First-principles data

[r²SCAN] amorphous InGaZnO4, Ga atom (neighbours O at 1.83, 1.89 and 1.94 Å; nearest metal Zn at 2.87 Å; 1.92 Å from the defect) with the most spin in its sphere at an O vacancy holding one H (charge 0; as H on metal; the missing O was bonded to 1 Ga and 2 Zn; nearest metals Ga at 1.9 Å, Zn at 1.9 Å, Zn at 2.2 Å, Zn at 3.4 Å and Ga at 3.8 Å) (remark: not checked against measurements; a learned potential made the glass; it may ionize in a larger cell; this method's Ga and In couplings were 30 to 70% too small in two measured radicals; the isotropic part lacks core polarization; this form is never the stable one in HSE06): isotropic ⁶⁹Ga hyperfine coupling = 3436 MHz, principal ⁶⁹Ga hyperfine value (smallest in size) = 3372 MHz, principal ⁶⁹Ga hyperfine value (middle in size) = 3374 MHz, principal ⁶⁹Ga hyperfine value (largest in size) = 3563 MHz